Computed values

Crystal, Space group, System, Theory, Remark, Result
Ge, Fd-3m, "Te on Ge's site at the 90° Shockley partial, Burgers vector 1/6⟨112⟩, line along ⟨110⟩, glide plane (111), core structure: glide set, with the double-period reconstruction, one defect per 16.1 Å of line", r²SCAN, -, "distance from Te to its nearest atom (in the bulk, charge +2) 2.72 Å; Löwdin charge of Te (in the bulk, charge +2) 0.38 e"
amorphous ternary oxide containing gallium and zinc in a mole ratio of 1 to 1, -, "Zn atom (bonded to 4 O; 3.66 Å from the defect) at an O vacancy (charge +2; the missing O was bonded to 2 Ga and 1 Zn; nearest metals Zn at 1.6 Å, Ga at 2.2 Å, Ga at 2.6 Å, Zn at 3.2 Å and Ga at 3.3 Å)", HSE06 on r2SCAN geometries, such values missed their lab check; a learned potential made the glass; includes a lasting rearrangement of the glass, quadrupole coupling C_Q of ⁶⁷Zn 40.7 MHz
monoclinic hafnium oxide, No. 14, "indium-scandium pair (In_Hf–Sc_Hf), charge -1, spin 1/2, about C1 symmetry, nucleus: Sc with 7 O at 2.09 to 2.26 Å, part of the defect, 2.1 Å from the atom with the most spin", DD-PBE0 on HSE06 geometries, "not checked against measurements; a lower, rearranged state exists", quadrupole coupling eQVzz/h of ⁴⁵Sc -14.0 MHz
(101) surface of α-cristobalite SiO2 with 4.9 Q³ silanols/nm², -, "band of the bend of OH bonded to B (mixed with the B-O stretch of OH bonded to B; the lower in wavenumber of 2 such; one mode per cell) at the reacting site before the step B-O-H* + HfCl4 → B-O-HfCl3* + HCl (earlier: BCl3 binds at O-H and loses Cl as HCl, then H2O replaces the grafted group's Cl with OH, releasing HCl (twice)), 1.6 nm² cell", rev-vdW-DF2, such values missed their lab check in r2SCAN+rVV10, harmonic wavenumber 1022 cm-1
diamond cubic silicon, -, "gold-silicon pair (Au_Si–Si_i), net spin 0 μB at charge +1 and 1 μB at charge 0", r²SCAN, it has rearranged away from the named sites; one charge is never the lowest (negative U); one vibration describes it poorly; from an extrapolated curve; such values missed their lab check, "Huang Rhys factor (charge 0, from the geometry of charge +1) 15"
bare RuO2(110) surface, -, "ordered monolayer of the carboxylic acid C19H38O2 (R-COOH → RCOO* + H*, R = octadecyl, H* on a surface anion)", optB88-vdW on rev-vdW-DF2 geometries, "not checked against measurements; r2SCAN+rVV10's magnetism here may be an artefact; a small difference, which magnifies errors; at one density or more, not every molecule is bonded to the surface; at one density or more, protons moved, so the layer isn't quite the equation's product; at one density or more, without spin, though the layer may be magnetic", "reaction energy per added molecule (on going from 3.40 to 5.10 per nm², negative if favourable) -2.6 eV"
Al3Ir, P63/mmc, "free-standing 0.56 nm diameter [10-10] nanowire, 12 atoms per repeat, as Al9Ir3", PBEsol on rescaled r2SCAN geometries, partly reconstructed from the ideal cut, "density of states at the Fermi level (broadened, with the Fermi level inside its gap) 0.310 states/(eV atom)"
TiN(111) with NH adsorbed at 100% of the lattice positions that the next N atoms would occupy, -, "C atom (in C4H10AlO; bonded to 3 H and Al) of the adsorbed product of the step N-H* + AlMe2(OiPr) → N-AlMe(OiPr)* + CH4, coverage 1.08 per nm²", r2SCAN ΔSCF on r2SCAN+rVV10 geometries, "its lab check passed, but had no case like this; an idealized termination; the product may have lower forms; the hole is probably overscreened in this small cell", "core-level C 1s binding energy (from the Fermi level, calibrated to one measured line) 284.26 eV"
a bilayer of ZrSSe (Se-Zr-S from the bottom) on PtSe2 sliding from AbC AbC to AbC BcA stacking, -, "sites lettered from the bottom, anions in capitals, strained to a common lattice", rev-vdW-DF2, not checked against measurements, lattice constant 3.713 Å; change in the electrostatic potential step (vacuum above minus below) 0.1 mV; switchable 2D polarization (half the magnitude of the change in the vertical dipole per area) 0.000 pC/m
reaction Ru(dmbd)(CO)3* → Ru(CH3C(CH2)C(CH2)CH2)(CO)3* + H* on Ru(10-15), -, "dmbd: 2,3-dimethylbutadiene", rev-vdW-DF2, this method puts whole depositions too far uphill, reaction energy (each species adsorbed separately) -0.22 eV
amorphous InGaZnO4 (cooled at 3 K/ps), -, "H atom (neighbours In at 1.76 Å (which has 4 O); nearest O at 2.60 and 2.62 Å) at an O vacancy holding two H (charge 0; as two H on metals; the missing O was bonded to 2 In and 2 Zn; nearest metals In at 2.0 Å, Zn at 2.0 Å, Zn at 2.2 Å, In at 2.7 Å and Ga at 3.3 Å)", r²SCAN, "such values missed their lab check, which had only other elements; a learned potential made the glass", quadrupole coupling C_Q of ²H 0.051 MHz; field-gradient asymmetry η 0.22
MgCl2(10-14), -, "ligand transfer Cl* + Htfac → tfac* + HCl (tfac = trifluoroacetylacetonate), which hands tfac to a top Mg atom (originally bonded to 5 Cl), 1.56 nm² cell", r2SCAN+rVV10, -, zero-point correction to the adsorption energy before reaction 0.01 eV; zero-point correction to the reaction energy (from the separated reactants to the separated products) -0.15 eV